DFT results

According to B3LYP-D4/C-PCM with no outer waters, aqueous [La(NH3)(OH)(H2O)7]²⁺ (tricapped trigonal prismatic, singlet) has a La–NH3 bond length of 2.709 Å, a La–O(hydroxide) bond distance of 2.472 Å, a shortest La–O(water) distance of 2.655 Å and a La–H2O bond length (max) of 2.847 Å.